Calculated properties

compound	symmetry	system	method	remark	result
elementary step RuCl4* + * → RuCl3* + Cl* on Ru(0001)	-	-	rev-vdW-DF2	this method missed its lab check; it probably has a faster way to split; further bonds break past the saddle	activation energy from the adsorbed reactant 0.25 eV; ETS − E(gas-phase reactant) -5.91 eV
alpha-Al2O3	R-3c, rhombohedral	F_O-V_Al associate, global-minimum configuration found for each charge state	HSEsol	not checked against measurements	relaxation volume of the defect with charge 0 3.6 Å^3
oxygen vacancy in amorphous Ga–Zn–O (Ga:Zn = 1:5)	-	150-atom model no. 2	DD-PBE0 + transition-state theory with r2SCAN prefactors	a learned potential made the glass; not checked against measurements	Arrhenius Ea of defect diffusivity D, charge +2, 100–400 °C 1.78 eV; lg(D0 / cm² s⁻¹), charge state +2, Arrhenius fit over 100–400 °C -0.9
quartz (SiO2)	P3_221, trigonal	point defect P_O, net magnetization 1 μB (q = +4), 0 μB (q = +3), metastable geometry for q = +4	DFT (r2SCAN)	it has rearranged away from the named sites; one charge is never the lowest (negative U); an unsure charge correction; one vibration describes it poorly; one charge would lose its carrier to a band; such barriers missed their lab check, and real ones can be far lower	hole capture barrier Eb (classical, CCD, initial charge state q = +3) 1.79 eV
Mo(110), with half a layer of O in threefold hollows (2×1)	-	C atom (bonded to 2 H, C and I) of intact adsorbed EtI, coverage 0.89 per nm²	RPBE ΔSCF on r2SCAN+rVV10 geometries	its lab check passed, but had no case like this	binding energy Eb of the carbon 1s level with respect to the Fermi energy after calibration to one experimental line 284.59 eV
the gas-phase reaction In(OMe)3 → InH(OMe)2 + HCHO	-	-	transition-state theory on ωB97M-V//PBE0-D3(BJ)	not checked against measurements	log10 of the HPL rate constant k∞ in s⁻¹ at 200 °C -2.3; log10 of the HPL rate constant k∞ in s⁻¹ at 300 °C 0.4; log10 of the HPL rate constant k∞ in s⁻¹ at 400 °C 2.4
amorphous HfO2 with 6.7 OH per nm²	-	N atom (bonded to 2 C, and to Hf of the surface) of intact adsorbed pyridine, coverage 0.84 per nm²	PBEsol ΔSCF on r2SCAN+rVV10 geometries	its lab check passed, but had no case like this; one small patch, and a learned potential made the glass	N 1s XPS binding energy referred to the vacuum level of the surface before adsorption and calibrated to a single measured peak 404.27 eV
interstitial O in non-crystalline In-Zn oxide of metal ratio In:Zn = 1:2	-	at a site where it rests at charge 0 as a peroxide ion, with O bonded to Zn at 1.95 Å, Zn at 2.30 Å, In at 2.31 Å, and O bonded to Zn at 1.93 Å, Zn at 2.11 Å, Zn at 2.41 Å	HSE06 (relaxed in HSE06)	a learned potential made the glass; not checked against measurements, and a related check on crystals missed; one site in one model	(0/-) defect level below the bottom of the conduction band 0.29 eV; (-/2-) defect level below the bottom of the conduction band 0.84 eV; (0/2-) defect level above the top of the valence band 1.51 eV; (0/-) defect level above the top of the valence band 1.78 eV; (-/2-) defect level above the top of the valence band 1.23 eV
In3AlAs4	P-43m, cubic	point defect P_i, chemically ordered alloy, growth conditions giving the lowest formation energy, Δμ(P) = -0.24 eV with respect to elemental P	r2SCAN+rVV10 with HSE06 band edges	a lower state may be missing; not checked against measurements	formation energy (charge +3, Fermi level at VBM) 2.40 eV; formation energy (charge +2, Fermi level at VBM) 2.39 eV; formation energy (charge +1, Fermi level at VBM) 2.23 eV; formation energy (charge 0, Fermi level at VBM) 2.95 eV; formation energy (charge -1, Fermi level at VBM) 4.02 eV; formation energy with the Fermi level at midgap 2.75 eV
InP	-	Li_i diffusion, path: the lowest for long-range travel, charge +1	DFT-PBEsol	-	barrier height for migration 0.57 eV
gaseous GeF2(OH)2	-	name: difluorodihydroxygermane	ωB97X-D3(BJ)	-	Ge–F distance (center to ligand) 1.719 Å; Ge–O distance (center to ligand) 1.734 Å; F–Ge–F angle 104 °; smallest F–Ge–O bond angle 109 °; largest F–Ge–O bond angle 112 °; O–Ge–O angle 109 °
surface reaction Ni(CH2CHCH2)2_ads → Ni(CH2CHCH2)(CH2CHCH)_ads + H_ads on NiAl(110), Al/Ni termination	-	-	harmonic transition-state theory on r2SCAN+rVV10//rev-vdW-DF2	the same calculation in rev-vdW-DF2 missed its lab check on barriers	200 °C forward rate constant, log10(k/s⁻¹) 8.2; 300 °C forward rate constant, log10(k/s⁻¹) 9.1; 400 °C forward rate constant, log10(k/s⁻¹) 9.7; log10 of the backward rate constant in site⁻¹ s⁻¹ at 300 °C and unit coverages 2.0; log10 of the probability of reaction per surface impingement from the gas at 300 °C -0.1
extra Ca atom in organosilicate glass (SiCOH) whose bridges are one-quarter CH2	-	net charge 0, mean of per-cell minimum-energy sites	PBEsol on r2SCAN geometries	not checked against measurements; the glass is a bond-switching model	solution energy relative to bulk Ca -0.11 eV; incorporation energy relative to an isolated Ca atom -2.22 eV
clean NiSi(010) surface (indexed in Pnma with b as the shortest axis)	-	surface Ni atom (bonded to 4 Si, and to Cl of the adsorbate; 0.1 Å above the adsorbate-free surface's top heavy atom) beside intact adsorbed Si2Cl6, at a coverage of 0.89/nm²	r2SCAN ΔSCF on r2SCAN+rVV10 geometries	its lab check passed, but had no case like this; the thin slab distorts; the surface is metastable, as it has a lower form; its calibration, in a metal, may not carry over; at best metastable, as a reacted form is lower	binding energy Eb of the nickel 2p3/2 level with respect to the Fermi energy after calibration to one experimental line 852.87 eV
CH2CH2CH2CH2CH2CH2CHCH ring adsorbed on Ir(211)	-	-	optB88-vdW//rev-vdW-DF2	the same calculation in rev-vdW-DF2 missed its lab check	energy of adsorption (negative = exothermic) -2.34 eV; formation energy w.r.t. CH4(g) + H2(g) 4.49 eV
a-SiOCN containing 11 at.% H (Si40O40N18C10H14 cell)	-	reaction Si-O + NH3 → Si-NH2 + H-O of one molecule with one Si-O bond, at one 1.62 Å bond picked as typical, with the attacked Si bonded to 3 O and 1 N, and the leaving O to 2 Si at an angle of 120° to the bond, before the molecule comes	r2SCAN+rVV10	the glass is a bond-switching model	Bader charge on the attacked Si atom 3.21 e; q_Bader(leaving O) -1.64 e